- amorphous SiO2 with 4.1 OH per nm², reaction O-H* + Ru(EtCp)2 → O-Ru(EtCp)* + EtCpH (Ru(EtCp)2 = bis(ethylcyclopentadienyl)ruthenium) at a full inhibitor layer of methanesulfonic acid (bound by MeSO3H + OH* → CH3SO3* + H2O; 3.4 per nm²), less one molecule per cell,, 1.45 nm² cell: rev-vdW-DF2//r²SCAN+rVV10 (remark: not checked against measurements; one patch of a glass that a learned potential made; the slab has a lower form) energy of the adsorbed products relative to the separated reactants 1.16 eV, reaction energy to the fully separated products, referenced to the separated reactants 1.76 eV
- amorphous SiC:H dielectric whose H atomic fraction is 42% (represented by Si$_{40}$C$_{44}$H$_{60}$), reaction Si-H + H2 → Si-H + H2 of one molecule with one Si-H bond, at one 1.48 Å bond picked as typical, with the attacked Si bonded to H at 1.48, C at 1.84, C at 1.88 and C at 1.95 Å, and the leaving H to 1 Si: transition-state theory on r²SCAN+rVV10 (remark: not checked against measurements; the glass is a bond-switching model; other bonds change too; may be several orders of magnitude too high; no tunnelling or back reaction) common logarithm of the rate constant in s⁻¹ at T = 25 °C, given a molecule neighboring the bond -34.5, log₁₀ k$_{eff}$ (effective rate per bond in s⁻¹, equilibrium with 1 bar gas, 25 °C) -41.4
- β-Si$_{3}$N$_{4}$(0001) with 6.0 NH$_{2}$/nm² and 6.0 NH/nm², band of the N-H stretch of hydrogen-bonded NH bonded to two Si (the higher in wavenumber of 2 such; one mode per cell) at the reacting site after the step N-H* + Si(nPr)Cl3 → N-Si(nPr)Cl2* + HCl, 1.5 nm² cell: rev-vdW-DF2 (remark: the product may have lower forms) d$_{avg}$ of the bonds involved in the stretching mode 1.038 Å
- interstitial O inside the layer in free-standing monolayer BiOCl: DFT-HSE06 (remark: the carrier is lower when delocalised; the same atoms are lower as another defect; such values missed their lab check) acceptor ionization energy (0/−) 3.98 eV, acceptor level (0/−) below E$_{c}$ -0.21 eV, (0/-1) charge transition level relative to the vacuum level -4.20 eV
- Si(001)–SiO$_{2}$ interface model 3, Si atom (bonded to 4 O at 1.60 to 1.65 Å; 4.8 Å from the defect's centre; 3.0 Å into the amorphous SiO2 from the interface) at interstitial H (charge +1; 4.8 Å into the amorphous SiO2 from the interface) in a stack: r²SCAN ΔSCF on HSE06 geometries (remark: atoms' shifts narrowly missed their lab check; one small model of the interface; the frozen core made Si's shifts 12% too large in test molecules; includes this model's interface dipole) BE(Si 2p) − mean BE(Si 2p inside defect-free Si) 4.66 eV
- NiAl (CsCl prototype), Σ5 (210)[001] symmetric tilt GB, Cl on Al site, one solute atom per 0.73 nm²: RPBE (remark: not checked against measurements; a lower, rearranged form isn't counted) change in ideal work of separation per segregant atom, Rice-Wang thermodynamic model, segregant remaining at its as-fractured site (negative if embrittling) -3.13 eV
- gas-phase dissociative ionization e⁻ + NbCl4(SMe) → NbCl4 + SMe⁺ + 2 e⁻: B2GP-PLYP-D3(BJ)//ωB97X-D3(BJ) (remark: not checked against measurements) minimum energy thermochemically required for the reaction at 0 K 11.43 eV
- ZrO$_{2}$ (amorphous), one H2 molecule, at one cell's bottleneck, in a ring of 4 Zr and 4 O atoms, centred 0.8 Å from the nearest atom of the undisturbed glass, closest contact H to O 1.92 Å: r²SCAN+rVV10 (remark: not checked against measurements; a learned potential made the glass; bonds of the glass change; for the intact gas, which may also react with the glass) gas permeation barrier, taken as the maximum insertion energy along the easiest path through the glass with respect to the free gas 2.02 eV, overall diffusion barrier along the optimal minimum-energy path (MEP) through the glass, referenced to the lowest-energy site 1.97 eV, ZPE correction to the permeation barrier 0.18 eV
- tetragonal (P42/nmc) HfO2 with Er on 18.8% of the cation sites and compensating vacancies on 4.69% of the O sites, stress-free, one quasi-random Hf26Er6O61 cell: DFT-PBEsol (remark: the same calculation in r2SCAN+rVV10 missed its lab check; the polar phase is strongly distorted; the tetragonal cell is distorted, and is tetragonal only on average; nearer to cubic than to tetragonal) energy difference from the polar Pca2_1 phase, E − E(Pca2_1) -45.3 meV per formula unit
- reaction Ru(cymene)(chd)(g) + 21 CH3OH(g) → Ru(s) + 21 HCHO(g) + 16 CH4(g), chd: 1,3-cyclohexadiene, cymene: p-cymene: rev-vdW-DF2 (remark: this method missed its lab check, putting depositions too far uphill) ΔE$_{rxn}$ (electronic) 8.55 eV, reaction free energy ΔG(T = 200 °C, p$_{i}$ = 1 bar for each gas) -4.17 eV, reaction free energy ΔG(T = 300 °C, p$_{i}$ = 1 bar for each gas) -6.25 eV, reaction free energy ΔG(T = 400 °C, p$_{i}$ = 1 bar for each gas) -8.32 eV
- otherwise H-terminated Si(001)-2×1, band of the bend of GeH bonded to Ge and two Si (2 modes per cell) at the reacting site after the step SnH4(g) → SnH3* + H* (at the two atoms of one dimer (bare Ge and bare Ge)), 2.4 nm² cell: rev-vdW-DF2 (remark: not checked against measurements; the product may have lower forms) surface-normal component of the infrared intensity per cell 0.8 km/mol
- antipolar orthorhombic (Pbca) Hf0.5Zr0.5O2 with Fe on 12.5% of the cation sites and compensating vacancies on 3.12% of the O sites, stress-free, one quasi-random Hf14Zr14Fe4O62 cell: HSE06 on r²SCAN+rVV10 geometries (remark: not checked against measurements) energy difference from the polar Pca2_1 phase, E − E(Pca2_1) 11.8 meV per formula unit
- amorphous phase of In-Ga-Zn-O with 3:1:2 cation stoichiometry, O atom (bonded to 3 In; 2.10 Å from the defect) at an O vacancy (charge +2; the missing O was bonded to 3 In and 1 Zn; nearest metals In at 2.4 Å, In at 2.4 Å, In at 2.4 Å, Zn at 2.9 Å and In at 3.2 Å): HSE06 on r²SCAN geometries (remark: such values missed their lab check; a learned potential made the glass) NQCC C_Q for ¹⁷O 4.63 MHz
- a-InGaZnO$_{4}$, Ga atom (bonded to 5 O; 3.95 Å from the defect) at an O vacancy (charge 0; the missing O was bonded to 1 Ga and 2 Zn; nearest metals Zn at 1.8 Å, Zn at 2.4 Å, Ga at 3.5 Å, Zn at 3.6 Å and Zn at 3.6 Å): LAK on r²SCAN geometries (remark: such values missed their lab check; a learned potential made the glass; it may ionize in a larger cell; includes a lasting rearrangement of the glass; the sign means little, as η is near 1) nuclear quadrupole coupling constant C_Q of ⁷¹Ga 14.4 MHz
- gaseous GeBr2I2, name: dibromodiiodogermane: ωB97M-V//ωB97X-D3(BJ) (remark: not checked against measurements) adiabatic ionisation potential (AIP) 9.41 eV, EA_ad 2.53 eV
- wurtzite GaN alloyed with Ca and Ta at 8.33% and 4.17% of the cation sites, respectively, stress-free, one quasi-random Ga42Ca4Ta2N48 cell: r²SCAN+rVV10 (remark: not checked against measurements) static dielectric constant in the c-plane, strain-clamped 10.21, ε$_{zz}$ (static, z ∥ c) at constant strain 11.36
- single Ru atom on pristine α-Al$_{2}$O$_{3}$(0001): transition-state theory on PBEsol with r²SCAN+rVV10's prefactor (remark: the same calculation in r2SCAN+rVV10 missed its lab check on barriers; functionals disagree on its spin) hop frequency per pathway in the easiest direction at 25 °C 5200 s⁻¹, hop frequency per pathway in the easiest direction at 100 °C 290000 s⁻¹, hop frequency per pathway in the easiest direction at 250 °C 2.8e+07 s⁻¹, hop frequency per pathway in the easiest direction at 400 °C 3.5e+08 s⁻¹
- protonolysis reaction SiH$_{2}$Cl$_{2}$(g) + H$_{2}$O$_{2}$(g) → SiHCl$_{2}$OOH(g) + H$_{2}$(g): transition-state theory with Eckart tunneling on PW6B95-D3(BJ)//ωB97X-D3(BJ) (remark: the same calculation in ωB97M-V missed its lab check on rates) log10 of the high-pressure-limit rate constant (cm³ molecule⁻¹ s⁻¹) at 100 °C -32.0, log10 of the high-pressure-limit rate constant (cm³ molecule⁻¹ s⁻¹) at 200 °C -28.4, log10 of the high-pressure-limit rate constant (cm³ molecule⁻¹ s⁻¹) at 300 °C -25.9, log10 of the high-pressure-limit rate constant (cm³ molecule⁻¹ s⁻¹) at 400 °C -24.1
- octafluorocyclobutane adsorbed on hydroxylated monoclinic HfO2(-111), with 2.3 terminal OH and 2.3 bridging OH per nm², coverage 0.76 per nm², intact: HSE06-D3//r²SCAN+rVV10 (remark: not checked against measurements) adsorbate binding energy E$_{b}$ (more negative = stronger binding) -0.46 eV
- the gas-phase addition VOCl3 + CH3OH → V(CH3O)(OH)Cl3: ωB97X-D3(BJ) q(V) (Hirshfeld, product) 0.44 e
- gaseous Sr(C5Me5)⁻, anion of: (pentamethylcyclopentadienyl)strontium: ωB97M-V//ωB97X-D3(BJ) multiplicity of the most stable spin state 1
- HF$_{2}$⁻-induced splitting of the Si–N bond of the water-solvated silicon nitride cluster Si(NH$_{2}$)F$_{2}$-N(SiH$_{3}$)$_{2}$, 3 further explicit waters, etchant at 1 mol/L, associative path: ωB97M-V/SMD//B3LYP-D4 (remark: this method missed its lab check; probably overstates the barrier, as another protonated group would leave first; ωB97M-V's Si-N barriers are far below those from measured etch rates) contribution of the gas-phase electronic energy to Δ‡G at T = 25 °C 59.0 kJ mol⁻¹, solvation part of ΔG$_{act}$ (continuum model, T = 25 °C) 19.1 kJ mol⁻¹, ΔZPVE term in ΔG‡ (25 °C) -4.9 kJ mol⁻¹, thermal enthalpy contribution to ΔG‡ at 25 °C -0.5 kJ mol⁻¹, entropy correction (-TΔS) to the Gibbs activation energy at 25 °C -0.9 kJ mol⁻¹
- zinc-blende Si$_{0.5}$Ge$_{0.5}$, substitutional Hg impurity at the Si site, an ordered alloy, in its lowest form at each charge: DFT-r2SCAN (remark: the spin is unsure; not checked against measurements) Ω$_{rel}$ at q = 0 11.0 Å^3, rate of change of formation energy with (001) in-plane biaxial tensile strain at charge 0 -75 meV/%, strain derivative of the defect formation energy for uniaxial stress along [110] (tensile strain positive), charge state 0, minimum over defect orientations -50 meV/%, strain derivative of the defect formation energy for uniaxial stress along [110] (tensile strain positive), charge state 0, maximum over defect orientations -23 meV/%
- gas-phase dissociative attachment (e + CoBr(CO)$_{2}$ → CO + CoBr(CO)⁻): PBE0-D3(BJ)//ωB97X-D3(BJ) (remark: not checked against measurements) minimum energy thermochemically required for the reaction at 0 K -0.68 eV
- TiN (100), bare, reaction [C2H3O2]* + Mo(PhEt)2 → [C2H3O2]Mo(PhEt)* + PhEt (Mo(PhEt)2 = bis(ethylbenzene)molybdenum) at a full inhibitor layer of acetic acid (bound by AcOH → C2H3O2* + ½ H2; 5.6 per nm²), less one molecule per cell,, 1.78 nm² cell: optB88-vdW//r²SCAN+rVV10 (remark: not checked against measurements; from a constrained structure, not a true saddle) ΔE$_{TS}$ (vs. separated reactants) 2.06 eV, activation energy from the adsorbed state 3.35 eV
- a-In$_{2}$O$_{3}$, O atom (bonded to 3 In; 3.49 Å from the defect) at an O vacancy (charge 0; the missing O was bonded to 4 In; nearest metals In at 1.8 Å, In at 2.2 Å, In at 2.9 Å, In at 3.0 Å and In at 3.1 Å): LAK on r²SCAN geometries (remark: such values missed their lab check; a learned potential made the glass; it may ionize in a larger cell; includes a lasting rearrangement of the glass) NQCC C_Q for ¹⁷O 4.80 MHz
- pristine Mo(110), surface Mo atom (bonded to 10 Mo, and to Co of the adsorbate; 0.1 Å above the adsorbate-free surface's top heavy atom; one of 3 alike) beside the adsorbed product of the step Co(C5H5)(CO)* → Co(C5H5)* + CO* (earlier: CoCp(CO)2 dissociates at its bond to CO), coverage 0.89 per nm²: RPBE ΔSCF on r²SCAN+rVV10 geometries (remark: its lab check passed, but had no case like this; the product may have lower forms) Mo 3d5/2 core-level binding energy (CLBE, Fermi-level reference, aligned to one measured peak) 227.81 eV, XPS chemical shift of Mo 3d5/2 from the substrate component -0.08 eV
- H at an interstitial site near the interface between the MoS$_{2}$ monolayer and its amorphous HfO$_{2}$ overlayer, 0.2 Å into the amorphous HfO2 from interface 1, bonded to 1 O at charge +1, bonded to 1 Hf at charge -1: TASK (remark: one site in one model; one charge is only metastable; the same calculation in HSE06 missed its lab check) (+1/-1) charge transition level above the VBM of monolayer MoS$_{2}$ 2.56 eV
- W_Co defect 0.7 Å beneath the Si-terminated (111) surface of CoSi$_{2}$: r²SCAN+rVV10 on rescaled rev-vdW-DF2 geometries (remark: the same calculation in rev-vdW-DF2 missed its lab check on pure metals; the thin clean slab is slightly more stable with its upper planes slid) ΔE for host + W(s) → host with W replacing one Co + Co(s, ferromagnetic) 2.03 eV, energy change on moving the impurity to this site from an equivalent site 3.8 Å below the surface -0.43 eV
- an isolated pair of neutral Ru and Bi atoms, lowest electronic state found, classical scattering by the repulsive part of the potential, by centre-of-mass energy: scalar-relativistic ωB97M-V (remark: not checked against measurements) diffusion cross-section Q⁽¹⁾ at E = 100 eV 5.79 Å², diffusion cross-section Q⁽¹⁾ at E = 300 eV 3.77 Å², diffusion cross-section Q⁽¹⁾ at E = 1000 eV 2.15 Å², diffusion cross-section Q⁽¹⁾ at E = 3000 eV 1.21 Å²
- potassium adatom on a free-standing trigonal-prismatic (2H) WSe$_{2}$ monolayer: r²SCAN+rVV10 (remark: depends on the cell's size; the carrier is lower when delocalised; such values missed their lab check) acceptor ionization energy (0/−) 2.16 eV, acceptor level (0/−) below E$_{c}$ -0.46 eV, (0/-1) charge transition level relative to the vacuum level -3.19 eV
- interstitial H in amorphous In-Ga-Zn oxide (In:Ga:Zn = 3:1:1), mean over O sites bonded to 1 In + 2 Ga + 1 Zn: DFT-r2SCAN (remark: a learned potential made the glass; not checked against measurements) ΔE relative to the O-site average, q = +1 0.21 eV